First-principles data

the aqueous oxidation of the Ge-Ge bond of GeH(GeH3)(OH)-GeH3 (a cluster model of germanium) by H2O2, 3 further explicit waters, etchant at 1 mol/L, multistep oxidation; B3LYP-D4/C-PCM (remark: this method missed its lab check; ωB97M-V's barriers for Ge and SiGe are far above those from measured etch rates); free-energy increase ΔG at 25 °C between the two states identified by ωB97M-V as setting the barrier 138.1 kJ mol⁻¹